Simulation summary

Calculations on NiPtCo<sub>2</sub>O<sub>4</sub> (P2/m, No. 10) with PBE (remark: doubtful) yield a largest spin moment on one atom of 0.378 μB. With PBE, we obtain for the C49 titanium disilicide (100) surface (Cmcm, No. 63) (film 8.9 angstroms in thickness) a mean distance to the nearest neighbour of 2.485 Å, a distance between the film's outermost nuclei of 7.411 Å and a shortest distance between two atoms of 2.382 Å.